Simulation summary

wurtzite GaN, point defect As_Ga | r2SCAN meta-GGA (remark: this charge state isn't settled) | Bader charge of the As atom in charge state +2 2.23 e | Bader charge of the As atom in charge state 0 1.33 e